{"compound": "clean m-HfO₂(1̄11)", "system": "surface Hf atom (bonded to 6 O, and to C of the adsorbate; 1.4 Å below the adsorbate-free surface's top heavy atom) beside intact adsorbed acetylacetone (enol), adsorbate coverage of 0.76 per nm²", "method": "r2SCAN ΔSCF on r2SCAN+rVV10 geometries", "remark": "its lab check passed, but had no case like this; its calibration, in a metal, may not carry over; at best metastable, as a reacted form is lower; less sure for a transition metal in a compound", "Hf 4f7/2 BE (vs. E_vac of the adsorbate-free surface, one-point calibration to experiment) [eV]": 21.58}
{"compound": "α-cristobalite SiO₂ (101) with silanol number αOH = 4.9 nm⁻² (single silanols)", "system": "Hf atom (in AlCl3HHfO2; bonded to O and 3 Cl, and to O of the surface) of the adsorbed product of the step Al-O-H* + HfCl4 → Al-O-HfCl3* + HCl (earlier: AlMe3 monomer binds at O-H and loses Me as CH4, then H2O replaces the grafted group's Me with OH, releasing CH4 (twice)), adsorbate coverage of 0.61 per nm²", "method": "PBEsol ΔSCF on r2SCAN+rVV10 geometries", "remark": "its lab check passed, but had no case like this; its calibration, in a metal, may not carry over; the product may have lower forms; less sure for a transition metal in a compound", "Hf 4f7/2 BE (vs. E_vac of the adsorbate-free surface, one-point calibration to experiment) [eV]": 22.50}
{"compound": "adsorbate-free Ru (0001) facet", "system": "Hf atom (bonded to 4 O, and to Ru of the surface) of intact adsorbed Hf(OMe)4, adsorbate coverage of 0.99 per nm²", "method": "RPBE ΔSCF on r2SCAN+rVV10 geometries", "remark": "its lab check passed, but had no case like this; its calibration, in a metal, may not carry over; less sure for a transition metal in a compound", "hafnium 4f7/2 electron binding energy below the Fermi level after calibration against a single experimental peak [eV]": 15.12}
{"compound": "2×1-reconstructed Si(100) slab with both atoms of every dimer singly Cl-terminated", "system": "Hf atom (in C4H12HfO4; bonded to 4 O, and to 2 Cl of the surface) of reacted Hf(OMe)4 (turned into C4H12Cl2HfO4 (with Cl2 from the slab, on Si)), adsorbate coverage of 0.85 per nm²", "method": "HSE06 ΔSCF on r2SCAN+rVV10 geometries", "remark": "its lab check passed, but had no case like this; its calibration, in a metal, may not carry over; other products may be lower; less sure for a transition metal in a compound", "Hf 4f7/2 BE (vs. E_vac of the adsorbate-free surface, one-point calibration to experiment) [eV]": 21.88}